DFT results

1. GaAl5P5As [P3m1], Si substituting for Al (site 4 of 5), 1 in 20: GGA-PBEsol (remark: doubtful) net spin magnetization integrated over the cell 0.096 Bohr magnetons, largest local spin magnetic moment μ_spin 0.011 Bohr magnetons
2. WMoCrC3 [P-6, no. 174]: MS-B86bl average DOS within approximately ±0.4 eV of the Fermi level 0.260 states/eV per atom
3. TaNbSi3C5 [P3m1, no. 156], antimony atom occupying a tantalum lattice site, substitution level 1/4: HISS average DOS within approximately ±0.4 eV of the Fermi level 0.152 states/eV per atom
4. SnSeCNF [Pnma]: HSE theoretical band gap Eg 3.30 eV
5. D022 niobium trialuminide [I4/mmm, no. 139], vanadium atom occupying an aluminum lattice site (site 2 of 2), substitution level 1/27: r2SCAN+rVV10 average DOS within approximately ±0.4 eV of the Fermi level 0.229 states/eV per atom, spin polarisation in the vicinity of the Fermi level 36.31 %, net spin magnetization integrated over the cell 1.802 Bohr magnetons, largest local spin magnetic moment μ_spin 1.819 Bohr magnetons
6. KAuCl2(100) surface [C2/m, no. 12], thickness t = 12.2 Å: r2SCAN+SOC conduction band minimum below the vacuum level 2.52 eV
7. B1 potassium hydride, neutral hydrogen monovacancy, 32-atom host supercell: mBJ net spin magnetization integrated over the cell 1 Bohr magnetons, largest local spin magnetic moment μ_spin 0.006 Bohr magnetons
8. BaCa6 [R-3]: PET-MAD-S 1.6 (machine-learned potential) G_VRH 6.76 GPa, VRH Young's modulus 17.90 GPa, C11 34.91 GPa, C12 11.72 GPa, C13 5.43 GPa, C33 36.90 GPa
9. Ti2Ni2Cu2InAl [P-4m2], W substituting for Ti (14-fold site), 1 in 8: HSE substitutional energy 2.04 eV
10. perovskite calcium ruthenium trioxide(001) surface, thickness t = 7.9 Å: r2SCAN+rVV10 average DOS within approximately ±0.2 eV of the Fermi level 0.176 states/eV per atom, spin polarisation in the vicinity of the Fermi level -98.81 %
11. Li2ThBr6 [P-31m, no. 162]: r2SCAN+D3(BJ) (remark: doubtful) mh* (harmonic average over directions) 1.341 m_e
12. HfTiS4 [C2/m]: SCAN+rVV10 (remark: doubtful: it includes the strain energy of another functional's geometry) heat of formation -1.69 eV per atom